First-principles data

formula & system & functional & bond length r(P–O) in the defect centre [Å] \\
\hline
sinoite (Si$_2$N$_2$O) & $\mathrm{P_{Si}}$ center, charge state -1, C1 symmetry & HSE06 at r2SCAN's lattice & 1.603 \\